TaIr intermetallic [I4₁/amd, tetragonal], (101) surface, 10.6 Å thick film; r²SCAN+rVV10; surface energy: 3.62 J/m2
MnCo₃Al₄ intermetallic [P4/mmm, tetragonal], (110) surface, 6.0 Å thick film; GGA-PBEsol; surface energy: 2.36 J/m2
Ti6CO2 [Pnnm], (001) surface, 4.4 Å film; HISS (remark: doubtful: it includes the strain energy of another functional's geometry); surface energy: 2.09 J/m2
Y₄RuCu₂Zn intermetallic [R-3m, rhombohedral], (11-20) surface, 9.7 Å thick film; MACE-MPA-0 (machine-learned potential); surface energy: 0.96 J/m2
Fe₅Pt₄Ni intermetallic [Pmmm, orthorhombic], (110) surface, 8.6 Å thick film; EAM (force field); surface energy: 2.32 J/m2
LaZrCu intermetallic [Cmcm, orthorhombic], (100) surface, 10.1 Å thick film; r²SCAN+SOC (remark: doubtful: it includes the strain energy of another functional's geometry); surface energy: 1.16 J/m2
Rh2O3 [Pbcn], (100) surface, 14.5 Å film; HSE; surface energy: 1.42 J/m2
Sc₄PdIn₃ intermetallic [P4/mmm, tetragonal], (110) surface, 7.0 Å thick film; HSE (remark: doubtful: it includes the strain energy of another functional's geometry); surface energy: 1.12 J/m2